Computed values

compound; symmetry; theory; DOS within ~0.4 eV of EF [states/eV per atom]
Hf2Ta3Nb2C7; I4mm; DFT-PBE; 0.290